Q: What does r2SCAN+rVV10 give for rocksalt LaS (remark: the same as without the splitting, since it is a metal in r²SCAN+rVV10)?
A: The maximum Gamma-point phonon wavenumber with the LO-TO correction is 264 cm-1.

Task: estimate the revPBE result for YbVO4 (space group I41/amd) (remark: the same as without the splitting, since it is a metal in revPBE).
Answer: maximum Gamma-point phonon wavenumber with the LO-TO correction 850 cm-1

Task: estimate the revPBE result for 312 MAX phase C$_2$GeTi$_3$ (remark: the same as without the splitting, since it is a metal in revPBE).
Answer: maximum Gamma-point phonon wavenumber with the LO-TO correction 648 cm-1

Task: estimate the r2SCAN+D3 result for Nb2AlC MAX phase (space group P63/mmc) (remark: the same as without the splitting, since it is a metal in r²SCAN+D3).
Answer: maximum Gamma-point phonon wavenumber with the LO-TO correction 643 cm-1

Q: What does r2SCAN give for cubic perovskite F$_3$KMg?
A: The maximum Gamma-point phonon wavenumber with the LO-TO correction is 567 cm-1.

Task: estimate the optB88-vdW result for α-IrNa$_2$O$_3$ (remark: the same as without the splitting, since it is a metal in optB88-vdW).
Answer: maximum Gamma-point phonon wavenumber with the LO-TO correction 525 cm-1

Measurements on NiO (Fm-3m) find a zone-centre LO phonon of 577 cm⁻¹ (298 K, neutron scattering).
Task: estimate the HSE06 result for cubic NiO.
Answer: maximum Gamma-point phonon wavenumber with the LO-TO correction 590 cm-1 and LO(Γ) frequency 590 cm-1

Task: estimate the PBEsol, harmonic, on the crystal relaxed again in that result for Bi2Mo2O9 (space group P21/c).
Answer: maximum Gamma-point phonon wavenumber with the LO-TO correction 907 cm-1

Experiment gives FK (Fm-3m) a zone-centre LO phonon of 326 cm⁻¹ (cubic).
Q: What does r2SCAN+D4 give for carobbiite (FK)?
A: The maximum Gamma-point phonon wavenumber with the LO-TO correction is 327 cm-1 and the LO(Γ) frequency is 327 cm-1.

Measurements on IRb (Fm-3m) find a zone-centre LO phonon of 103 cm⁻¹ (infrared reflectivity oscillator fit).
Task: estimate the r2SCAN result for rocksalt IRb.
Answer: maximum Gamma-point phonon wavenumber with the LO-TO correction 101 cm-1 and LO(Γ) frequency 101 cm-1

Task: estimate the PBEsol, harmonic, on the crystal relaxed again in that result for rutile F$_2$Mg (space group P4$_2$/mnm).
Answer: maximum Gamma-point phonon wavenumber with the LO-TO correction 605 cm-1

In experiments on OZn (P63mc), the zone-centre LO phonon is 580 cm⁻¹ (wurtzite, single crystal, E1, Raman).
Task: estimate the revPBE+D3 result for B4 OZn.
Answer: maximum Gamma-point phonon wavenumber with the LO-TO correction 538 cm-1

Q: What does r2SCAN+D3 give for hetaerolite (Mn$_2$O$_4$Zn) (remark: with HSE06's ε∞)?
A: The maximum Gamma-point phonon wavenumber with the LO-TO correction is 741 cm-1.

Task: estimate the revPBE result for Ag$_2$O$_4$W (space group Pnn2).
Answer: maximum Gamma-point phonon wavenumber with the LO-TO correction 864 cm-1

Task: estimate the r2SCAN0 result for chalcopyrite GeP$_2$Zn.
Answer: maximum Gamma-point phonon wavenumber with the LO-TO correction 424 cm-1

Task: estimate the LDA result for tetragonal ErPO₄.
Answer: maximum Gamma-point phonon wavenumber with the LO-TO correction 1194 cm-1

In experiments on SSr (Fm-3m), the zone-centre LO phonon is 282 cm⁻¹.
Task: estimate the PBEsol result for rocksalt SSr (space group Fm$\bar{3}$m).
Answer: maximum Gamma-point phonon wavenumber with the LO-TO correction 284 cm-1 and LO(Γ) frequency 284 cm-1

Task: estimate the B3LYP result for kyawthuite (BiO$_4$Sb) (space group C2/c).
Answer: maximum Gamma-point phonon wavenumber with the LO-TO correction 766 cm-1

Q: What does HSE06+D3 give for geikielite (MgO$_3$Ti)?
A: The maximum Gamma-point phonon wavenumber with the LO-TO correction is 849 cm-1.

Q: What does r2SCAN give for tetragonal F$_4$LiY?
A: The maximum Gamma-point phonon wavenumber with the LO-TO correction is 597 cm-1.

In the lab, LiCl (Fm-3m) shows a zone-centre LO phonon of 398 cm⁻¹ (derived from TO frequency and measured dielectric constants, Lyddane-Sachs-Teller relation).
Q: What does PBE+D3 give for rock-salt LiCl (space group Fm-3m)?
A: The maximum Gamma-point phonon wavenumber with the LO-TO correction is 408 cm-1 and the LO(Γ) frequency is 408 cm-1.

Q: What does r2SCAN give for pyrophanite (MnTiO3) (space group R-3) (remark: with HSE06's ε∞)?
A: The maximum Gamma-point phonon wavenumber with the LO-TO correction is 770 cm-1.

Task: estimate the r2SCANh result for AlC$_3$Ta$_4$ MAX phase (remark: the same as without the splitting, since it is a metal in r²SCANh).
Answer: maximum Gamma-point phonon wavenumber with the LO-TO correction 722 cm-1

Q: What does PBEsol give for 9R-BaO$_3$Ru (space group R$\bar{3}$m) (remark: the same as without the splitting, since it is a metal in PBEsol)?
A: The maximum Gamma-point phonon wavenumber with the LO-TO correction is 672 cm-1.